We ran HSE06 on wurtzite Al₀.₇₅Sc₀.₂₅N alloyed with Mg and Zr at 8.33% and 8.33% of the cation sites, respectively (zero stress, one Al₂₈Sc₁₂Zr₄Mg₄N₄₈ special quasirandom structure (SQS)) and found that its longitudinal bulk acoustic wave velocity along the c axis, open circuit is 8.36 km/s. When wurtzite GaN with B on 4.17% of the cation sites ((0001) film at +2% biaxial strain, one quasi-random Ga46B2N48 cell) is calculated with PBEsol (remark: not checked against measurements), the longitudinal bulk acoustic wave velocity along the c axis, open circuit is 7.84 km/s. We ran HSE06 on wurtzite-structure Ga₀.₇₅Sc₀.₂₅N with 12.5% of its cation sites occupied by Gd (zero stress, one Ga₃₀Sc₁₂Gd₆N₄₈ special quasirandom structure (SQS)) (remark: not checked against measurements) and found that its longitudinal bulk acoustic wave velocity along the c axis, open circuit is 6.46 km/s. When wurtzite-structure AlN with 4.17% of its cation sites occupied by Sc (zero stress, one Al₄₆Sc₂N₄₈ special quasirandom structure (SQS)) is calculated with HSE06, the longitudinal bulk acoustic wave velocity along the c axis, open circuit is 10.83 km/s. We ran r2SCAN on wurtzite-structure AlN with 16.7% of its cation sites occupied by Gd ((0001) film, in-plane biaxial strain 0%, a single quasi-random Al₄₀Gd₈N₄₈ configuration) (remark: not checked against measurements) and found that its longitudinal bulk acoustic wave velocity along the c axis, open circuit is 8.49 km/s. We ran PBEsol on wurtzite-structure Al₀.₇₅Sc₀.₂₅N with 4.17% of its cation sites occupied by La (zero stress, one Al₃₄Sc₁₂La₂N₄₈ special quasirandom structure (SQS)) and found that its longitudinal bulk acoustic wave velocity along the c axis, open circuit is 8.62 km/s. We ran LDA on wurtzite-structure Al₀.₆₇Sc₀.₃₃N with 2.08% of its cation sites occupied by Lu (zero stress, one Al₃₁Sc₁₆LuN₄₈ special quasirandom structure (SQS)) and found that its longitudinal bulk acoustic wave velocity along the c axis, open circuit is 8.23 km/s. When wurtzite AlN alloyed with Be and Ti at 25% and 25% of the cation sites, respectively (zero stress, one Al₂₄Be₁₂Ti₁₂N₄₈ special quasirandom structure (SQS)) is calculated with PBEsol (remark: linear only in small strains), the longitudinal bulk acoustic wave velocity along the c axis, open circuit is 8.31 km/s. We ran PBEsol on wurtzite Al₀.₇₅Sc₀.₂₅N alloyed with Si at 4.17% of the metal sites and C at 4.17% of the non-metal sites (zero stress, one Al₃₄Sc₁₂Si₂C₂N₄₆ special quasirandom structure (SQS)) and found that its longitudinal bulk acoustic wave velocity along the c axis, open circuit is 8.99 km/s. We ran LDA on wurtzite AlN with Be on 4.17% of the cation sites and Hf on 4.17% of the cation sites (stress-free, one quasi-random Al44Be2Hf2N48 cell) and found that its longitudinal bulk acoustic wave velocity along the c axis, open circuit is 9.99 km/s. When wurtzite Al0.75Sc0.25N with La on 8.33% of the cation sites (stress-free, one quasi-random Al32Sc12La4N48 cell) is calculated with PBEsol, the longitudinal bulk acoustic wave velocity along the c axis, open circuit is 8.16 km/s. When wurtzite AlN with Sc on 25% of the cation sites ((0001) film at +1% biaxial strain, one quasi-random Al36Sc12N48 cell) is calculated with r2SCAN (remark: not checked against measurements), the longitudinal bulk acoustic wave velocity along the c axis, open circuit is 9.20 km/s. When wurtzite GaN alloyed with Be and Si at 16.7% and 16.7% of the cation sites, respectively (zero stress, one Ga₃₂Be₈Si₈N₄₈ special quasirandom structure (SQS)) is calculated with LDA (remark: not checked against measurements), the longitudinal bulk acoustic wave velocity along the c axis, open circuit is 8.82 km/s. When wurtzite AlN alloyed with In and Lu at 4.17% and 4.17% of the cation sites, respectively (zero stress, one Al₄₄In₂Lu₂N₄₈ special quasirandom structure (SQS)) is calculated with r2SCAN+rVV10, the longitudinal bulk acoustic wave velocity along the c axis, open circuit is 9.85 km/s. We ran PBEsol on wurtzite AlN with Mg on 16.7% of the cation sites and Ti on 16.7% of the cation sites ((0001) film at -3% biaxial strain, one quasi-random Al32Mg8Ti8N48 cell) (remark: not checked against measurements) and found that its longitudinal bulk acoustic wave velocity along the c axis, open circuit is 9.90 km/s. We ran PBEsol on wurtzite AlN with Ca on 8.33% of the cation sites and Hf on 8.33% of the cation sites ((0001) film at -1% biaxial strain, one quasi-random Al40Ca4Hf4N48 cell) (remark: not checked against measurements) and found that its longitudinal bulk acoustic wave velocity along the c axis, open circuit is 8.77 km/s. When wurtzite AlN alloyed with B and Y at 16.7% and 16.7% of the cation sites, respectively (zero stress, one Al₃₂B₈Y₈N₄₈ special quasirandom structure (SQS)) is calculated with PBEsol, the longitudinal bulk acoustic wave velocity along the c axis, open circuit is 9.00 km/s. When wurtzite ZnO alloyed with Na and Al at 8.33% and 8.33% of the cation sites, respectively (zero stress, one Zn₄₀Na₄Al₄O₄₈ special quasirandom structure (SQS)) is calculated with HSE06 (remark: not checked against measurements), the longitudinal bulk acoustic wave velocity along the c axis, open circuit is 6.25 km/s. We ran LDA on wurtzite AlN with Mg on 4.17% of the cation sites and V on 2.08% of the cation sites (stress-free, one quasi-random Al45Mg2VN48 cell) and found that its longitudinal bulk acoustic wave velocity along the c axis, open circuit is 10.62 km/s. We ran r2SCAN on wurtzite-structure AlN with 12.5% cation-site occupancy by silicon and 4.17% charge-compensating metal-site vacancies (zero stress, one Al₄₀Si₆N₄₈ special quasirandom structure (SQS)) and found that its longitudinal bulk acoustic wave velocity along the c axis, open circuit is 10.93 km/s. When wurtzite GaN alloyed with Zn and Zr at 16.7% and 16.7% of the cation sites, respectively ((0001) film, in-plane biaxial strain -2%, a single quasi-random Ga₃₂Zn₈Zr₈N₄₈ configuration) is calculated with PBEsol (remark: not checked against measurements), the longitudinal bulk acoustic wave velocity along the c axis, open circuit is 7.07 km/s. When wurtzite-structure AlN with 16.7% of its cation sites occupied by Y ((0001) film, in-plane biaxial strain -2%, a single quasi-random Al₄₀Y₈N₄₈ configuration) is calculated with r2SCAN (remark: not checked against measurements), the longitudinal bulk acoustic wave velocity along the c axis, open circuit is 9.55 km/s. We ran r2SCAN on Al₀.₇₅Sc₀.₂₅N in the wurtzite structure with 4.17% of its cations and 4.17% of its nitrogen atoms removed to form compensating vacancies (zero stress, one Al₃₄Sc₁₂N₄₆ special quasirandom structure (SQS)) and found that its longitudinal bulk acoustic wave velocity along the c axis, open circuit is 8.52 km/s. When wurtzite-structure AlN with 8.33% of its cation sites occupied by Dy (zero stress, one Al₄₄Dy₄N₄₈ special quasirandom structure (SQS)) is calculated with HSE06, the longitudinal bulk acoustic wave velocity along the c axis, open circuit is 9.51 km/s. We ran PBEsol on wurtzite-structure GaN with 16.7% of its cation sites occupied by B ((0001) film, in-plane biaxial strain -2%, a single quasi-random Ga₄₀B₈N₄₈ configuration) (remark: not checked against measurements) and found that its longitudinal bulk acoustic wave velocity along the c axis, open circuit is 8.29 km/s. When wurtzite AlN alloyed with Mg and Hf at 16.7% and 16.7% of the cation sites, respectively ((0001) film, in-plane biaxial strain -3%, a single quasi-random Al₃₂Mg₈Hf₈N₄₈ configuration) is calculated with LDA (remark: not checked against measurements), the longitudinal bulk acoustic wave velocity along the c axis, open circuit is 8.05 km/s. We ran LDA on wurtzite GaN alloyed with Sc at 25% of cation sites, where Sc-containing and Sc-free basal cation planes alternate (no external stress, supercell composition Ga₃₆Sc₁₂N₄₈) (remark: not checked against measurements) and found that its longitudinal bulk acoustic wave velocity along the c axis, open circuit is 7.48 km/s. We ran LDA on wurtzite AlN with Ca on 4.17% of the cation sites and Sn on 4.17% of the cation sites (stress-free, one quasi-random Al44Ca2Sn2N48 cell) and found that its longitudinal bulk acoustic wave velocity along the c axis, open circuit is 10.16 km/s. We ran r2SCAN on wurtzite-structure GaN with 33.3% of its cation sites occupied by Sc ((0001) film, in-plane biaxial strain +1%, a single quasi-random Ga₃₂Sc₁₆N₄₈ configuration) (remark: not checked against measurements) and found that its longitudinal bulk acoustic wave velocity along the c axis, open circuit is 6.97 km/s. We ran PBEsol on wurtzite-structure AlN with 8.33% of its cation sites occupied by Sc ((0001) film, in-plane biaxial strain -3%, a single quasi-random Al₄₄Sc₄N₄₈ configuration) (remark: not checked against measurements) and found that its longitudinal bulk acoustic wave velocity along the c axis, open circuit is 10.86 km/s. When wurtzite-phase ZnO ((0001) film, biaxial in-plane strain of -1%) is calculated with r2SCAN+rVV10 (remark: not checked against measurements), the longitudinal bulk acoustic wave velocity along the c axis, open circuit is 6.70 km/s. When wurtzite Zn₀.₆₇Mg₀.₃₃O with 4.17% Li on the cation sublattice compensated by V_O on 2.08% of O sites (zero stress, one Zn₃₀Mg₁₆Li₂O₄₇ special quasirandom structure (SQS)) is calculated with LDA (remark: not checked against measurements), the longitudinal bulk acoustic wave velocity along the c axis, open circuit is 6.71 km/s.